DFT results

| formula | symmetry | method | mean atomic volume [Å^3/atom] |
|---|---|---|---|
| tetragonal Ga3Fe2Mn | P4/mmm, tetragonal | r2SCAN meta-GGA | 13.2 |